| crystal | symmetry | functional | remark | bulk modulus divided by modulus of rigidity | compressional wave velocity [km/s] | vt [km/s] | average sound speed v_avg [km/s] | Debye characteristic temperature [K] | amorphous limit of the lattice thermal conductivity [W/m·K] |
|---|---|---|---|---|---|---|---|---|---|
| La3PtAg2In3 | P-62m | DFT (r2SCAN) | metallic, and in good metals electrons carry most of the heat | 2.53 | 3.53 | 1.80 | 2.01 | 204 | 0.46 |
| C2H16N4O18P2U2 | P-1 | r2SCAN+rVV10 | - | 2.28 | 3.66 | 1.93 | 2.15 | 296 | 0.89 |
| Mg4In4Ga | I4/mmm | DFT (r2SCAN) | metallic, and in good metals electrons carry most of the heat | 3.38 | 3.57 | 1.65 | 1.85 | 195 | 0.48 |
| Ni5ZnGa4 | P4/mmm | DFT (r2SCAN) | metallic, and in good metals electrons carry most of the heat | 3.75 | 5.16 | 2.29 | 2.58 | 337 | 1.0 |
| CaY3Ir8 | R3m | DFT (r2SCAN) | metallic, and in good metals electrons carry most of the heat | 2.46 | 4.70 | 2.41 | 2.70 | 308 | 0.78 |
| Zr3Mn2Pt | P4/mmm | DFT (r2SCAN) | metallic, and in good metals electrons carry most of the heat | 3.31 | 3.87 | 1.80 | 2.02 | 227 | 0.59 |
| SrTiNiAs2 | I-4m2 | DFT (r2SCAN) | - | 2.34 | 4.45 | 2.32 | 2.60 | 283 | 0.68 |
| Ba4Sb6O19 | I23 | DFT (r2SCAN) | - | 1.76 | 5.47 | 3.11 | 3.46 | 417 | 1.1 |
| C22H22Cl2S2 | P-1 | r2SCAN+rVV10 | - | 2.76 | 3.56 | 1.76 | 1.98 | 278 | 0.88 |
| ordered CaNi2Sn0.5Si0.5 | P-3m1 | DFT (r2SCAN) | metallic, and in good metals electrons carry most of the heat | 2.06 | 4.88 | 2.65 | 2.96 | 334 | 0.82 |
| La2PtGa | P21/m | DFT (r2SCAN) | metallic, and in good metals electrons carry most of the heat | 4.04 | 3.20 | 1.38 | 1.56 | 155 | 0.37 |
| Sr6InCr(BO3)6 | R-3 | r2SCAN+U | - | 1.88 | 6.05 | 3.38 | 3.76 | 489 | 1.4 |
| NaSr4B3N6 | Im-3m | DFT (r2SCAN) | - | 1.80 | 6.02 | 3.40 | 3.78 | 454 | 1.2 |
| Mg2TiPd3 | P4/mmm | DFT (r2SCAN) | metallic, and in good metals electrons carry most of the heat | 3.92 | 4.34 | 1.89 | 2.14 | 253 | 0.71 |
| Sr2Te2S5 | P-1 | r2SCAN+rVV10 | - | 2.47 | 3.55 | 1.82 | 2.04 | 201 | 0.44 |
| La3Sc2 | R-3m | DFT (r2SCAN) | metallic, and in good metals electrons carry most of the heat | 1.52 | 3.30 | 1.95 | 2.16 | 203 | 0.40 |